Computed values

TaAu$_5$ (space group C2/m) (under biaxial strain of +3% in the (001) plane) was studied in CHGNet 0.3.0 (machine-learned potential), where its lowest optical phonon at the zone centre (negative if imaginary) equals 16.31 cm⁻¹.
BaIn$_2$Ga$_2$ (space group I4/mmm) (at 4 GPa) was studied in HSEsol+SOC, where its lowest optical phonon at the zone centre (negative if imaginary) equals 27.59 cm⁻¹.
Within PET-OMAD-S (machine-learned potential), InGa$_5$Sb$_6$ (space group P3m1) is found to have a lowest optical phonon at the zone centre (negative if imaginary) of 25.17 cm⁻¹.
Zr$_4$CN (space group Cmmm) (under biaxial strain of -1% in the (010) plane) was studied in HSEsol, where its lowest optical phonon at the zone centre (negative if imaginary) equals 73.99 cm⁻¹.